Zr2In in I4/mmm
functional: BLYP
volume: 23.9 Å³ per atom

ordered Ba₂Zn₂Si₀.₅Ge₀.₅Pb in Imm2
functional: r2SCAN
volume: 30.2 Å³ per atom

TiSi2Se6 in P-31m
functional: vdW-DF2
volume: 23.4 Å³ per atom

Nb₂Ta₂AsN₃ in Pmm2, +0.8% (001) biaxial strain
functional: BEEF-vdW
volume: 12.8 Å³ per atom

SnCu₂BeSeS₃ in P1, under 10 GPa pressure
functional: r2SCAN
volume: 17.3 Å³ per atom

Ta₂NbC₂ in R3̄m
functional: LDA
volume: 12.4 Å³ per atom

PdRuP in P4/nmm
functional: r2SCAN+rVV10
volume: 14.6 Å³ per atom

ordered CdS₀.₇₅Se₀.₂₅ in Amm2
functional: PBEsol
volume: 25.5 Å³ per atom